With r2SCAN+rVV10, we obtain for the band of the O-H stretch of weakly hydrogen-bonded OH bonded to Si (the lower in wavenumber of 2 such; one mode per cell) at the reacting site before the step O-HfCl3* + N2H4 → O-HfCl2(NHNH2)* + HCl (earlier: HfCl4 binds at O-H and loses Cl as HCl) on α-cristobalite SiO2(101) with 4.9 single silanols per nm² (1.6 nm² cell) (remark: such values missed their lab check in r2SCAN+rVV10) a harmonic wavenumber of 3634 cm-1 and a harmonic wavenumber with D in place of H of 2647 cm-1.

With PBEsol, we obtain for the band of the antisymmetric B-H stretch of BH2 bonded to two Si (one mode per cell) at the reacting site after the step BH3(g) + H* → BH2* + H2(g) (at a surface Si atom) on H-covered Si(001)-2×1 (2.4 nm² cell) (remark: the product may have lower forms) a harmonic wavenumber of 2504 cm-1.

Calculations on the band of the rock of NH2 bonded to Si (the higher in wavenumber of 2 such; one mode per cell) on amorphous Si3N4 with 4.3 NH2 and 4.3 NH per nm² (1.2 nm² cell) with PBEsol (remark: such values missed their lab check in r2SCAN+rVV10; one small patch, and a learned potential made the glass) yield a harmonic wavenumber of 929 cm-1.